First-principles data

rhombohedral InAlPSb (R3m), (112̄0) surface plane, 4.3 Å film / PBE+D3(BJ) / EA 3.62 eV
monoclinic B₂NAs (C2/m), (010) surface plane, 6.5 Å film / GGA-PBE / EA 4.72 eV